{"formula": "Li2UO4 (lithium monouranate)", "sg": "#139", "xc": "r2SCAN", "remark": "without LO-TO splitting", "highest optical phonon frequency at Γ [1/cm]": 773}
{"formula": "Al8PAs5Sb2", "sg": "#160", "case": "ε_biax = +1% in the (11-20) plane", "xc": "r2SCAN", "hole eff. mass (directional harmonic avg.) [mₑ]": 0.286, "E(ε) − E(0) [meV per atom]": 2.261, "mean in-plane stress σ_∥ (positive = tensile) [GPa]": 1.495}